Computed values

hydroxylated ($\bar{1}$11) surface of monoclinic HfO$_2$ with terminal and bridging OH coverages of 2.3 and 2.3 nm⁻², respectively, reaction [C6H5N]H* + Ru(EtCp)2 → [C6H5N]Ru(EtCp)* + EtCpH (Ru(EtCp)2 = bis(ethylcyclopentadienyl)ruthenium) at a full inhibitor layer of aniline (bound by aniline + OH* → C6H6N* + H2O; 4.6 per nm²), in-plane cell area 1.31 nm², pressure of the gas 10 Pa by transition-state theory on rev-vdW-DF2//r2SCAN+rVV10 (remark: not checked against measurements; from a constrained structure, not a true saddle; with estimated vibrations) -> Arrhenius activation energy for reaction from the adsorbed state (250 °C) 10.45 eV, log10 k$_{fwd}$ (k$_{fwd}$ in s⁻¹, adsorbed reactant) at 250 °C -87.5, log10 of the reaction probability per surface collision at 250 °C -101.5
pristine Cu(111), reaction Ru(chd)(CO)3 → Ru(chd)(CO)2* + CO* (Ru(chd)(CO)3 = tricarbonyl(1,3-cyclohexadiene)ruthenium) at a full inhibitor layer of 3-hexyne (bound by hexyne → C6H9* + ½ H2; 2.7 per nm²), less one molecule per cell,, in-plane cell area 1.48 nm², pressure of the gas 10 Pa by transition-state theory on optB88-vdW//r2SCAN+rVV10 (remark: not checked against measurements; the inhibitors move aside, over an unknown barrier; with estimated vibrations) -> Arrhenius activation energy for reaction from the adsorbed state (250 °C) 0.68 eV, log10 k$_{fwd}$ (k$_{fwd}$ in s⁻¹, adsorbed reactant) at 250 °C 6.0, log10(k$_{rev}$/s⁻¹) at 250 °C 6.2, log10 of the gross forward rate per site in s⁻¹ at 250 °C, not corrected for the reverse reaction 0.6
α-cristobalite SiO$_2$(101) surface with a single-silanol density of 4.9 nm⁻², reaction O-H* + MoCl5 → O-MoCl4* + HCl at a full inhibitor layer of (dimethylamino)trimethylsilane (bound by SiMe3(NMe2) + H* → SiC3H9* + C2H7N; 2.5 per nm²), less one molecule per cell,, 1.63 nm² of surface per supercell by HSE06-D3(BJ)//r2SCAN+rVV10 (remark: not checked against measurements) -> E(adsorbed products) − E(separated reactants) -0.61 eV, ΔE, separated reactants → separated products -0.66 eV
wurtzite-structure (B4) CoO(0001) with 5.7 bridging OH per nm², standing in for the native oxide of cobalt, reaction Ru(cymene)(chd) → Ru(cymene)* + chd (Ru(cymene)(chd) = (1,3-cyclohexadiene)(p-cymene)ruthenium), in-plane cell area 1.40 nm², pressure of the gas 10 Pa by transition-state theory on r2SCAN+rVV10 (remark: this method missed its lab check on sticking probabilities; a higher saddle may lie on the way; a lower path may exist; the saddle covers only part of the step; with estimated vibrations) -> log10(net TOF / s⁻¹) at 150 °C, without competing reactions -8.9, log10(net TOF / s⁻¹) at 250 °C, without competing reactions -7.3, log10(net TOF / s⁻¹) at 350 °C, without competing reactions -6.3, log10(net TOF / s⁻¹) at 450 °C, without competing reactions -5.5
bare NiAl(110), MoCl5 adsorbed on a full inhibitor layer of butanethiol (bound by BuSH → C4H9S* + ½ H2; 6.5 per nm²), less one molecule per cell,, 0.92 nm² cell by optB88-vdW//r2SCAN+rVV10 (remark: not checked against measurements; the adsorbed precursor is ionized, so this holds only at about one per cell; the reference layer relaxed to a lower form) -> energy of molecular adsorption, with negative values meaning bound -1.61 eV
pristine Ru(0001), HfCl4 adsorbed on a full inhibitor layer of acetone (bound by acetone → C3H5O* + ½ H2; 4.4 per nm²), less one molecule per cell,, 1.57 nm² of surface per supercell by r2SCAN+rVV10 (remark: not checked against measurements) -> energy of molecular adsorption, with negative values meaning bound -1.38 eV
pristine TiN(100), tricarbonyl(trimethylenemethane)ruthenium adsorbed on a full inhibitor layer of p-toluidine (bound by toluidine → C7H8N* + ½ H2; 5.6 per nm²), less one molecule per cell,, 1.78 nm² of surface per supercell by r2SCAN+rVV10 (remark: its electronic state is in doubt) -> shortest C–H distance between the molecule and an inhibitor (C in the molecule, H in the inhibitor) 2.51 Å, precursor Ru height above the top non-hydrogen atom of the undisturbed layer 3.1 Å, net QTAIM (Bader) charge of the adsorbed species 0.00 e
bare W(110), reaction [C8H17S]* + MoCl5 → Cl* + [C8H17S]MoCl4 at a full inhibitor layer of 1-octanethiol (bound by OctSH → C8H17S* + ½ H2; 6.1 per nm²), 1.48 nm² cell, gas at 10 Pa by transition-state theory on rev-vdW-DF2//r2SCAN+rVV10 (remark: not checked against measurements; a higher saddle may lie on the way; from a constrained structure, not a true saddle; other bonds change too; the adsorbed precursor is ionized, so this holds only at about one per cell; the separated products may be too high; the top may be a constrained point on the way into the layer; with estimated vibrations) -> log10(net TOF / s⁻¹) at 250 °C, without competing reactions -26.2, log10(net TOF / s⁻¹) at 400 °C, without competing reactions -20.7, log10(net TOF / s⁻¹) at 550 °C, without competing reactions -17.2
clean (010) surface of orthorhombic NiSi (Pnma, b < a and b < c), reaction Hf(NMe2)4 → C8H23HfN4* + H* (by C-H scission; Hf(NMe2)4 = tetrakis(dimethylamido)hafnium) at a full inhibitor layer of aniline (bound by aniline → C6H6N* + H*; 2.7 per nm²), less one molecule per cell,, 1.13 nm² of surface per supercell by r2SCAN+rVV10 (remark: an unconfirmed saddle; the slab has a lower form) -> atoms-in-molecules (AIM) charge of the reacting Ni atom at the transition state -0.24 e, atoms-in-molecules (AIM) charge of the reacting Si atom at the transition state 1.09 e, atoms-in-molecules (AIM) charge of the reacting C atom at the transition state 0.14 e, atoms-in-molecules (AIM) charge of the reacting H atom at the transition state -0.06 e
a-Al$_2$O$_3$ slab with 7.2 surface OH per nm², reaction C11H19O2* + H2 → Hthd + H* at a full inhibitor layer of 2,2,6,6-tetramethyl-3,5-heptanedione (enol) (bound by Hthd + OH* → C11H19O2* + H2O; 1.8 per nm²), 1.11 nm² of surface per supercell by r2SCAN+rVV10 (remark: one patch of a glass that a learned potential made; the slab has a lower form) -> length of the new H-Al bond in the product 1.58 Å
bare Mo(110), inhibitor layer of benzenethiol (bound by PhSH → C6H5S* + ½ H2), 1.54 nm² cell by optB88-vdW//r2SCAN+rVV10 (remark: r2SCAN+rVV10 missed its lab check on layers' densities and losses) -> areal density at saturation (limit: no sites left, or further molecules bound more than 2.0 eV less strongly than the first) 2.0 molecules per nm²
H/Si(100)-(2×1) at one H per dimer atom, reaction Si-H* + SnCl4 → Si-SnCl3* + HCl, 1.18 nm² of surface per supercell by rev-vdW-DF2//r2SCAN+rVV10 (remark: r2SCAN+rVV10 missed its lab check on barriers; an approximate top, which may be no true saddle) -> ΔE‡ (from the adsorbed state) 1.05 eV, energy of the transition state with respect to the separated reactants 0.69 eV